{"compound": "freestanding ZrO₂ membrane with (1̄11) faces and 5 cation layers, derived from the monoclinic P21/c polymorph", "system": "surface peroxide formed by adding 1 O to each face of the 44 Å² cell", "method": "r2SCAN+rVV10", "remark": "not checked against measurements", "change from the bulk in the spacing between cation layers 1 and 2 (counted from the surface, mean of both faces) [%]": 0.9, "change from the bulk in the spacing between cation layers 2 and 3 (counted from the surface, mean of both faces) [%]": 0.2}
{"compound": "freestanding HfO₂ membrane with (001) faces and 6 cation layers, derived from the monoclinic P21/c polymorph", "system": "pristine surfaces, ε_biaxial = -1.5%", "method": "r2SCAN+rVV10", "remark": "this method missed its lab check", "change from the bulk in the spacing between cation layers 1 and 2 (counted from the surface, mean of both faces) [%]": 1.4, "change from the bulk in the spacing between cation layers 2 and 3 (counted from the surface, mean of both faces) [%]": 1.1, "change from the bulk in the spacing between cation layers 3 and 4 (counted from the surface, mean of both faces) [%]": 0.9}
{"compound": "free-standing Hf₀.₅Zr₀.₅O₂ slab (parent phase: polar orthorhombic Pca21, orientation: (110), cation layers: 8)", "system": "polar c axis, alternating Hf and Zr planes, under +1.5% biaxial strain, clean surfaces", "method": "r2SCAN+rVV10", "remark": "this method missed its lab check", "change from the bulk in the spacing between cation layers 1 and 2 (counted from the surface, mean of both faces) [%]": -19.2, "change from the bulk in the spacing between cation layers 2 and 3 (counted from the surface, mean of both faces) [%]": 8.8, "change from the bulk in the spacing between cation layers 3 and 4 (counted from the surface, mean of both faces) [%]": -6.6, "change from the bulk in the spacing between cation layers 4 and 5 (counted from the surface, mean of both faces) [%]": 4.0}